initially bare Al(110), then modified (added O: 13.3 per nm²), recoil ejection of O from the surface, kick along the outward normal to the O atom, which has 2 O-Al bonds to the surface and is outermost, 0.90 nm² cell at 0 K, one trajectory after a recoil of 10.72 eV | r2SCAN molecular dynamics | instantaneous Ek of O in the surface-normal direction at 4.86 fs 9.05 eV | instantaneous Ek of O in the surface-normal direction at 10.49 fs 5.68 eV | instantaneous Ek of O in the surface-normal direction at 16.59 fs 3.04 eV | instantaneous Ek of O in the surface-normal direction at 26.66 fs 1.75 eV | instantaneous Ek of O in the surface-normal direction at 39.33 fs 1.11 eV | instantaneous Ek of O in the surface-normal direction at 54.89 fs 0.78 eV